Calculated properties

r2SCAN+rVV10 run on short-circuited Pt/KNbO3/Pt heterostructure (tetragonal P4mm film, all layers (001)-oriented), 17 cation planes thick, ending in KO, fcc Pt strained to fit the film, abrupt single-domain model, at the interface that the polarization points toward (remark: not checked against measurements) finished: distance from the film's outermost cations to the electrode's first plane = 2.57 Å, buckling of the electrode's first plane = 0.44 Å, Bader charge of the nearer half of the electrode = 0.42 e/nm², mean Bader charge of the film's outermost O = -1.09 e, greatest height of the film's O beyond its outermost cations = 0.19 Å